the aqueous cleavage of the Ge-H bond of Ge(SiH3)2(OH)-H (a cluster model of SiGe) by water, 3 further explicit waters, in pure water, direct path with no adduct | ωB97M-V/C-PCM//B3LYP-D4 (remark: this method missed its lab check; ωB97M-V's barriers for Ge and SiGe are far above those from measured etch rates) | Δ‡G at 25 °C (greatest increase from the reactants or any preceding local minimum) 166.6 kJ/mol | base-10 logarithm of the per-bond Eyring rate (s⁻¹) in neat water at 25 °C -16.4
reaction in which H2O2 in water oxidizes the gallium–arsenic bond of the GaAs model cluster Ga(OH)2(H2O)-AsH2, no further explicit waters, etchant at 1 mol/L, an alternative to the lowest path found, multistep oxidation | ωB97M-V/SMD//B3LYP-D4 (remark: this method missed its lab check; probably too high, as this functional overestimates saddles with a long O-O bond; the metal has fewer neighbors than in many solids, so may react far more easily than its film; the metal may hold too few waters; ωB97M-V's barriers on metals are below measured ones) | Δ‡G at 25 °C (greatest increase from the reactants or any preceding local minimum) 127.1 kJ/mol
aqueous cleavage of the Si-Si bond of Si(BH3⁻)(SiH3)(OH)-SiH3 (a cluster model of silicon with boron) by OH⁻, 1 M etchant, 3 more waters treated explicitly, direct channel with no intermediate adduct, distinct from the lowest-lying path found | ωB97M-V/C-PCM//B3LYP-D4 (remark: this method missed its lab check; continuum solvation is poor at so high a charge) | Δ‡G at 25 °C (greatest increase from the reactants or any preceding local minimum) 75.9 kJ/mol
the aqueous cleavage of the Si-O bond of Si(OSiH3)2(OH)-OH (a cluster model of SiO2) by HF, 3 further explicit waters, etchant at 1 mol/L, associative path | LC-ωPBE-D3(BJ)/SMD//B3LYP-D4 (remark: this method missed its lab check) | Δ‡G at 25 °C (greatest increase from the reactants or any preceding local minimum) 57.1 kJ/mol | log10 of the per-bond transition state theory rate in s⁻¹ at 25 °C in 1 M etchant 2.8
the aqueous cleavage of the Si-H bond of Si(OSiH3)3-H (a cluster model of silicon's native oxide) by two HF, 3 further explicit waters, etchant at 1 mol/L, its parts already together, associative path | PBE0-D3(BJ)/SMD//B3LYP-D4 (remark: this method missed its lab check) | Δ‡G at 25 °C (greatest increase from the reactants or any preceding local minimum) 91.6 kJ/mol | log10 k (Eyring, per bond, k in s⁻¹, 25 °C, 1 M preassociated etchant) -3.2
aqueous-phase scission of the germanium–oxygen bond in GeCl2(OH)-OGeH3 (a molecular model for GeO2) by the HF2⁻ ion, associative alternative to the lowest reaction path identified, at 1 M etchant with 3 more explicit waters | r2SCAN-D4/SMD//B3LYP-D4 (remark: this method missed its lab check) | Δ‡G at 25 °C (greatest increase from the reactants or any preceding local minimum) 30.7 kJ/mol
aqueous oxidation of the Si-Si bond of SiF-Si at a corner of a ten-atom cage cut from silicon and capped with H, as on a (111) face (a cluster model of silicon) by HO2⁻, stepwise oxidation mechanism, 3 additional explicit waters, etchant concentration 1 mol/L | LC-ωPBE-D3(BJ)/SMD//B3LYP-D4 (remark: this method missed its lab check) | largest free energy barrier at 25 °C measured from the reactants or any preceding on- or off-pathway minimum 86.6 kJ/mol | log10 of the per-bond transition state theory rate in s⁻¹ at 25 °C in 1 M etchant -2.4
aqueous Y-O scission with H3PO4 as the etching species (Y(OH)F(H2O)-OY(OH)2(H2O) cluster for Y2O3), plus 3 explicit H2O, etchant conc. 1 M, route beginning with attachment of the incoming group to the metal | ωB97M-V/C-PCM//B3LYP-D4 (remark: this method missed its lab check; the vibrations don't confirm a saddle; the metal has fewer neighbors than in many solids, so may react far more easily than its film; the metal may hold too few waters; ωB97M-V's barriers on metals are below measured ones; forms with a further bridge, which can be much lower, were left out) | Δ‡G at 25 °C (greatest increase from the reactants or any preceding local minimum) 21.6 kJ/mol | log10 of the per-bond transition state theory rate in s⁻¹ at 25 °C in 1 M etchant 9.0